DFT results

TaNb5P6 (space group Imm2), (010) surface, 10.0 Å film; r²SCAN; WF: 4.7 eV
MnNbP2 (space group P-3m1), (10-10) surface, 11.3 Å film; PBEsol; WF: 4.9 eV